According to r2SCAN on r2SCAN+rVV10 geometries, an F atom (bonded to S, and to Al of the surface) of intact adsorbed SF6 on bare α-Al2O3(0001) (coverage 0.73 per nm²) has a F Bader charge (ground state) of -0.70 e.